Computed values

Formula & Space group & System & Theory & Result & experimental value \\
\hline
InMo3Se3 & P6_3/m & - & r2SCAN+rVV10 & modulus of elasticity in shear 25 GPa; elastic modulus 63 GPa & - \\
ζ-Cu10Sb3 (10-10) & - & - & r²SCAN & specific surface energy 0.66 J/m^2 & - \\
BaGe2O5 & Cmce & - & HSE & computed min. direct gap 3.97 eV; mass per unit volume 6.12 g/cm³; E_hull (compound itself excluded from the hull) 59 meV per atom & - \\
Y3Pd2In3 & Cmcm & - & r²SCAN & volume per atom 23.7 Å³ per atom & - \\
La2O & R-3m & - & r²SCAN & modulus of elasticity in shear 16 GPa; elastic modulus 44 GPa & - \\
Zr3ZnO (010) & Cmcm & - & DFT-LDA & work function Φ 3.78 eV & - \\
LaGeSe3 & P2_1/c & - & the study of doping limits (r2SCAN+rVV10, against HSE06's band edges) & lowest Fermi level attainable by p-type doping, referenced to the VBM 0.15 eV & - \\
TiCr3Ge2C2 & P3m1 & - & GGA-PBEsol & modulus of elasticity in shear 101 GPa; elastic modulus 261 GPa & - \\
InSb2Se3 & C2/m & - & r2SCAN+rVV10 & computed bandgap energy 0.00 eV & - \\
As3Te4 (0001) & R-3m & - & r2SCAN+rVV10 & work function Φ 4.37 eV & - \\
HfNbGe & I4/mmm & (114) surface & GGA-PBEsol & work function Φ 4.13 eV & - \\
ThCu2Si2 (103) & I4/mmm & - & r²SCAN & specific surface energy 1.29 J/m^2 & - \\
CuSCN & P63mc & (11-20) surface & r²SCAN & specific surface energy 0.11 J/m^2 & - \\
Ruddlesden-Popper Ca3Ru2O7 (100) & - & - & RPBE & RPBE adsorption energy of O 2.41 eV & - \\
BaRhAs2 & Cmcm & (010) surface & r²SCAN & r2SCAN E_ads(H2O, molecular) -0.76 eV & - \\
CuAlSiSe4 & I-4 & - & the study of doping limits (r2SCAN+rVV10, against HSE06's band edges) & depth of the n-type pinning level below the bottom of the conduction band 1.51 eV; lowest Fermi level attainable by p-type doping, referenced to the VBM 0.39 eV & - \\
La3InTe6 & Cmc2_1 & - & HSE & computed bandgap energy 1.58 eV & - \\
Cu2SiTe3 & Cc & H interstitial defect (H(i)) & the study of a defect (r2SCAN+rVV10, against HSE06's band edges) & formation energy of the defect with the Fermi level at mid-gap, under growth conditions that favour it 1.01 eV & - \\
Cr7Se8 (42-3) & C2/m & - & r²SCAN & specific surface energy 0.56 J/m^2 & - \\
stannite-type Cu2ZnSiS4 & - & - & r2SCAN+rVV10 & crystal elongation from the Wulff construction 1; flatness of the Wulff polyhedron 1.23; Wulff area ratio A_{hkl}/A_total for the dominant form 31.2 %; Wulff-averaged surface energy 0.80 J/m^2; formation energy E_f of 5 nm NPs -0.572 eV atom⁻¹; Wulff shape sphericity Ψ 0.96 & - \\
AgAsTeO6 & P-31c & - & r2SCAN, for its lowest face & surface energy 0.40 J/m^2; ionization potential of the surface 5.64 eV & - \\
La3AgN & Cmcm & - & r²SCAN & mass per unit volume 6.81 g/cm³; E_hull (compound itself excluded from the hull) 32 meV per atom; cohesive energy (E_coh) 4.62 eV atom⁻¹; N(EF) 0.88 per eV per atom & - \\
KAg15Al16Te8Se24 & P1 & (112) surface & r²SCAN & specific surface energy 0.37 J/m^2 & - \\
NiSn & P6_3/mmc & - & r²SCAN & E_form -0.21 eV atom⁻¹ & NiSn (phase not stated): formation enthalpy = -62.7 kJ/mol (298 K) \\